formula	symmetry	functional	La quadrupolar coupling magnitude [MHz]	max. NQR freq. (La) [MHz]	Vzz at the Cd nucleus [×10²¹ V/m²]	ηQ(Cd)
CsLaCdSe3	Cmcm	r2SCAN+rVV10	23.7	4.61	-7.95	0.03